DFT results

compound, space group, system, method, remark, surface energy per unit area [J/m2], measured
(2 2 1)-oriented NiCu3 surface, "Pm-3m, #221", spin-restricted, r2SCAN meta-GGA, -, 1.96, -
(10-13)-oriented BaAu2Sn surface, "P63/mmc, #194", -, r2SCAN meta-GGA, perhaps lowered by a distortion, 0.57, -
(1 0 0)-oriented Pb2Sn7Te10 surface, "P4/mmm, #123", -, r2SCAN+rVV10, -, 0.32, -
(1 0 0)-oriented CsB2C4N surface, "Amm2, #38", -, r2SCAN+rVV10, -, 0.41, -
(1 1 1)-oriented Pd6Zn2B surface, "Fm-3m, #225", -, r2SCAN meta-GGA, -, 1.39, -
(0 0 1)-oriented Zr6RuO surface, "P-1, #2", -, r2SCAN meta-GGA, -, 1.78, -
Cd3Al7B12, P-6m2, (0001) surface, r2SCAN meta-GGA, -, 0.27, -
(1 0 0)-oriented HgCd3Ta4O14 surface, "Pmna, #53", -, r2SCAN meta-GGA, may be polar, 1.32, -
Ga4AsP3, P-43m, (311) surface, r2SCAN meta-GGA, -, 1.07, -
(0 0 1)-oriented KSnCl3 surface, "Pna21, #33", -, r2SCAN+rVV10, -, 0.16, -
(1 0 0)-oriented AgCu3O4 surface, "Cmmm, #65", -, r2SCAN meta-GGA, -, 0.81, -
(10-13)-oriented W2N3 surface, "P63/mcm, #193", -, r2SCAN meta-GGA, -, 2.45, -
(1 0 0)-oriented LuCuO3 surface, "Pnma, #62", -, r2SCAN+U+rVV10, -, 1.46, -
(0 1 0)-oriented Ta2FeCoGeSb surface, "I212121, #24", spin-restricted, r2SCAN+rVV10, -, 2.87, -
(1 1 3)-oriented Ir3PdSi2 surface, "P-4m2, #115", -, r2SCAN meta-GGA, -, 2.12, -
(1 0 0)-oriented CaGa2Te4 surface, "I-4, #82", -, r2SCAN meta-GGA, -, 0.32, -
(1 0 0)-oriented HfTa2ON4 surface, "Cmcm, #63", -, r2SCAN meta-GGA, -, 1.44, -
(0 0 1)-oriented LaNbO4 surface, "Pbcn, #60", -, r2SCAN+rVV10, -, 1.02, -
(1 0 1)-oriented GeSi4C5 surface, "P21, #4", -, r2SCAN meta-GGA, -, 2.67, -
(1 0 1)-oriented Li2CaGeO4 surface, "I-42m, #121", -, r2SCAN meta-GGA, -, 1.12, -
(10-10)-oriented MgO surface, "P63/mmc, #194", -, r2SCAN meta-GGA, -, 1.69, MgO (Fm-3m): mean surface energy = 1 J/m² (298 K)
(1 1 0)-oriented Mg4Se3S surface, "Pm-3m, #221", -, r2SCAN+rVV10, -, 0.75, -
(1 0 0)-oriented NiSi3 surface, "P21/m, #11", spin-restricted, r2SCAN+rVV10, -, 1.23, -
chalcopyrite CuBSe2, I-42d, (102) surface, r2SCAN meta-GGA, -, 0.38, -